Calculated properties

CuMgCr4Se8 (F-43m)
functional: r²SCAN
electron occupation of the 3d subshell per copper atom: 9.7
centre of gravity of the occupied Cu 3d states with respect to the Fermi energy: -1.91 eV
electron occupation of the 3d subshell per chromium atom: 4.7
centre of gravity of the occupied Cr 3d states with respect to the Fermi energy: -2.07 eV
electron occupation of the 4p subshell per selenium atom: 4.7
centre of gravity of the occupied Se 4p states with respect to the Fermi energy: -2.84 eV

Ga2TeS4 (I4/m)
functional: GW (G0W0 from r2SCAN)
calculated band gap: 2.9 eV